{"compound": "Mg₂RhAl₄Ge₂", "space_group": "C2/m", "system": "In_Al, 1-in-16 replacement", "method": "DFT-HSE06", "density of states N(E) averaged over approximately E_F ± 0.4 eV [states/eV per atom]": 0.183}